Relaxed structures from a DFT study of Hg on Ti's site in SrTiO3 (I4/mcm)

They can include metastable forms, forms that only their symmetry keeps from distorting, and reference structures, such as a clean host or a free molecule. Many lattices were held, and may come from another functional. Learned potentials proposed many of the starting structures, and made any amorphous part.

A supercell with the defect (1 Hg, 78 O, 26 Sr and 25 Ti atoms, charge -1, net moment 1 μB), relaxed in HSE06:
130
Lattice="11.0356 -5.5178 0 8.2767 8.2767 3.913 -2.7588 2.759 11.7386" pbc="T T T"
Sr 11.038 -2.797 1.949
Sr 8.276 0.011 1.945
Sr 5.531 2.738 1.933
O 8.29 -2.566 2.031
O 10.906 -0.216 2.041
O 5.431 -0.14 2.004
Sr 2.769 0.012 1.964
O 2.724 2.855 2.02
O 9.567 -4.159 3.848
O 15.113 1.331 3.837
O 6.814 1.394 3.781
O 9.554 6.859 3.817
Ti 8.318 -2.752 3.886
Ti 5.55 0.012 3.903
Ti 11.044 -0.013 3.871
O 4.052 1.339 3.902
O 9.581 1.338 3.879
O 1.303 1.404 3.882
O 12.338 1.384 3.856
Ti 2.778 2.76 3.893
Ti 8.288 2.768 3.892
Ti 5.544 5.511 3.878
O 6.813 6.913 3.89
O 6.863 -1.359 4.047
O 12.398 -1.364 4.043
Ti 13.826 2.758 3.963
Ti 11.086 5.509 3.961
O 4.118 -1.417 4.081
O 9.634 -1.419 4.143
O 4.114 4.096 4.057
O 6.886 4.148 4.103
O 9.625 4.082 4.063
O 15.194 4.11 4.237
O 12.371 4.17 4.212
Sr 8.286 5.544 5.848
O 8.212 -2.899 5.942
Sr 11.041 -2.751 5.877
Sr 2.748 0.029 5.861
Sr 8.286 -0.02 5.869
Sr 13.795 -0.034 5.863
O 11.025 0.118 5.942
O 5.581 0.198 5.904
O 8.152 2.524 5.904
O 2.704 2.644 5.93
Sr 11.028 2.733 5.863
Sr 16.586 2.743 5.889
Sr 5.52 2.777 5.861
Sr 13.817 5.539 5.901
O 5.452 5.636 5.941
O 10.933 5.741 5.854
O 8.224 8.162 5.917
O 13.785 2.513 5.97
O 9.544 4.119 7.568
O 12.374 4.098 7.624
Ti 8.287 -2.752 7.813
O 6.843 -1.409 7.799
O 9.593 -1.366 7.789
Ti 5.55 0.027 7.798
Ti 11.052 0.005 7.796
Ti 2.778 2.768 7.809
Ti 8.295 2.773 7.761
Ti 13.809 2.764 7.8
O 1.309 4.107 7.81
O 6.817 4.088 7.787
O 4.054 4.17 7.793
O 15.107 4.152 7.781
Ti 5.523 5.534 7.803
Ti 11.073 5.505 7.811
Ti 8.309 8.275 7.837
O 12.39 1.341 8.019
O 1.366 1.35 7.962
O 4.138 1.432 7.95
O 9.635 1.391 7.956
O 15.166 1.396 8.03
O 6.872 6.857 7.962
O 9.616 6.94 7.956
O 6.881 1.338 8.052
O 10.868 5.139 9.546
Sr 8.267 5.522 9.736
O 8.206 -2.625 9.84
O 5.395 -0.181 9.849
O 10.97 -0.135 9.848
Sr 8.277 -0.018 9.773
Sr 2.753 0.077 9.794
Sr 11.027 2.682 9.762
Sr 0.007 2.76 9.793
Sr 5.518 2.761 9.77
O 2.734 2.869 9.835
O 8.309 2.926 9.84
O 13.712 2.929 9.848
O 5.494 5.354 9.841
Sr 2.766 5.502 9.774
Sr 13.821 5.541 9.776
Sr 5.527 8.287 9.772
O 8.168 8.458 9.809
O 9.464 6.911 11.542
O 12.428 7.019 11.488
O 6.802 1.407 11.635
Ti 5.512 -0.041 11.723
Ti 11.055 -0.005 11.709
O 4.047 1.338 11.718
O 9.551 1.294 11.71
O 1.301 1.395 11.652
O 12.331 1.377 11.705
Ti -2.716 2.749 11.728
Ti 8.253 2.715 11.699
Ti 2.785 2.765 11.733
Ti 13.841 2.754 11.709
Ti 5.548 5.525 11.707
O 4.042 6.817 11.659
O 6.772 6.946 11.689
Hg 11.021 5.492 11.756
Ti 8.265 8.315 11.753
O 9.646 -1.443 11.886
O 6.875 -1.34 11.87
O 1.355 4.148 11.862
O 4.114 4.087 11.89
O 15.211 4.058 11.889
O 6.875 4.159 11.883
O 6.897 9.704 11.909
O 9.578 3.98 12.096
O 12.528 4.068 12.079
Sr 11.056 2.702 13.72
Sr 8.274 5.516 13.718
Sr 13.827 5.505 13.722
O 5.478 5.652 13.747
O 8.258 8.102 13.732
Sr 5.543 8.272 13.703
O 2.794 8.064 13.778
O 10.986 5.89 13.982
